calcite-type indium orthoborate (R-3c), element: O; r²SCAN, harmonic; root-mean-square displacement of O along one axis at 298 K by r2SCAN 0.078 Å